{"compound": "reaction Ir(cod)(Cp)* → Ir(Cp)* + cod* on Ir(211) precovered with 7.7 NH per nm²", "system": "1.82 nm² cell, cod: 1,5-cyclooctadiene", "method": "rev-vdW-DF2", "remark": "this method missed its lab check on clean surfaces' barriers; the clean surface was searched harder than the layer; DFT didn't follow the whole path; the clean surface's value is doubtful; it binds differently on the clean surface", "energy of the transition state less that on the clean surface, both relative to the gas [eV]": 0.56}